Simulation summary

Calculations on a sulfur atom occupying an oxygen lattice site paired with a copper interstitial (S_O–Cu_i) in monoclinic hafnium dioxide (charge 0, spin 1/2, on the O site with 3 Hf at a mean 2.08 Å, about C1 symmetry) with DD-PBE0 on HSE06 geometries (remark: this charge is never the stable one) yield a total spin-up minus spin-down population of the Cu atoms of 0.27 electrons, a total spin-up minus spin-down population of the Hf atoms of 0.35 electrons, a total spin-up minus spin-down population of the O atoms of 0.36 electrons and a total spin-up minus spin-down population of the S atoms of 0.01 electrons.